Formula, System, Method, Remark, Distortion energy of the sheet [eV]
"one Au atom on free-standing monolayer 1H-MoS₂ with one S vacancy in the top face, under 2% biaxial tensile strain", transition-state structure for through-plane migration across the sheet, r2SCAN+rVV10, -, 4.85
isolated K atom on substrate-free 1T-ZrS₂ single layer with a cross-layer S vacancy pair on nearest-neighbour top and bottom sites, transition-state structure for through-plane migration across the sheet, r2SCAN+rVV10, -, 2.02
single aluminum adatom on suspended monolayer MoSe₂ (1H polytype) without defects, transition-state structure for through-plane migration across the sheet, r2SCAN+rVV10, -, 5.33
single nickel adatom on suspended monolayer TiS₂ (1T polytype) without defects, transition-state structure for through-plane migration across the sheet, r2SCAN+rVV10, -, 1.95
single Sr atom on freestanding monolayer h-BN with a tetravacancy (one B and its three nearest neighbours missing), transition-state structure for through-plane migration across the sheet, r2SCAN+rVV10, -, 0.77
"one Na atom on free-standing monolayer 1H-WSe2 with two Se vacancies, one in each face and as close as they can be", at the transition state for passing through, r2SCAN+rVV10, -, 4.06
Ni single atom on defective free-standing 1H-MoSe₂ monolayer with one missing Mo atom, transition-state structure for through-plane migration across the sheet, r2SCAN+rVV10, -, 0.12
one In atom on free-standing pristine monolayer 1H-WSe2, at the transition state for passing through, r2SCAN+rVV10, -, 6.90
free-standing monolayer 1T-PtSe₂ with one Pt vacancy and one adsorbed Fe atom, transition-state structure for through-plane migration across the sheet, r2SCAN+rVV10, -, 1.60
one Pb atom on free-standing pristine monolayer 1H-WSe2, at the transition state for passing through, r2SCAN+rVV10, -, 7.63
"isolated Pd atom on defective free-standing ML GaS (one V_S, upper face)", transition-state structure for through-plane migration across the sheet, r2SCAN+rVV10, -, 1.29
"one Mo atom on a free-standing 1H-WSe₂ monolayer with an Se tetravacancy, two adjacent sites vacant in both the top and bottom faces", transition-state structure for through-plane migration across the sheet, r2SCAN+rVV10, -, 2.77
single molybdenum adatom on suspended monolayer ZrS₂ (1T polytype) without defects, transition-state structure for through-plane migration across the sheet, r2SCAN+rVV10, -, 4.11
"one W atom on free-standing monolayer 1H-MoS2 with two S vacancies, one in each face and as close as they can be, at 2% biaxial tension", at the transition state for passing through, r2SCAN+rVV10, -, 3.09
single nickel adatom on suspended monolayer TaS₂ (1H polytype) without defects, transition-state structure for through-plane migration across the sheet, rev-vdW-DF2, -, 2.38
isolated Mn atom on substrate-free 1T-TiS₂ single layer with a cross-layer S vacancy pair on nearest-neighbour top and bottom sites, transition-state structure for through-plane migration across the sheet, r2SCAN+rVV10, -, 1.94
one Cr atom on free-standing monolayer 1H-MoS2 with O in place of one S of the upper face, at the transition state for passing through, r2SCAN+rVV10, the path crosses beside the opening, 6.01
K single atom on free-standing 1L h-BN with a four-atom vacancy cluster (one N plus three neighbours) whose 6 rim atoms are substituted by O, transition-state structure for through-plane migration across the sheet, r2SCAN+rVV10, -, 0.13
Cu single atom on defective free-standing 1H-MoSe₂ monolayer with a four-atom vacancy (1 Mo + 3 neighbouring Se) cut from the upper side, transition-state structure for through-plane migration across the sheet, r2SCAN+rVV10, -, 0.72
Ti (single atom) / free-standing pristine hexagonal SiO₂ bilayer, transition-state structure for through-plane migration across the sheet, r2SCAN+rVV10, -, 0.36
single indium adatom on suspended monolayer HfS₂ (1T polytype) without defects, transition-state structure for through-plane migration across the sheet, r2SCAN+rVV10, -, 4.35
one Sn atom on free-standing monolayer 1H-MoS2 with two neighbouring S vacancies in the upper face, at the transition state for passing through, r2SCAN+rVV10, -, 5.92
"one Na atom on free-standing pristine monolayer h-BN, at 4% biaxial tension", at the transition state for passing through, r2SCAN+rVV10, -, 10.38
single Re atom on freestanding 1H-phase WSe₂ monolayer with two Se vacancies on opposite faces at nearest sites, transition-state structure for through-plane migration across the sheet, r2SCAN+rVV10, -, 4.48